First-principles data

formula  space group  method  cell volume per atom [Å^3/atom]
Sr2SBr2  P-3m1  optB86b-vdW  32
Ac2Th2O6Te  I4/mmm  r2SCAN meta-GGA  19
Bi4Re2O13  P2_1  r2SCAN+rVV10  16
CdSn4Te5  R-3m  r2SCAN+rVV10  31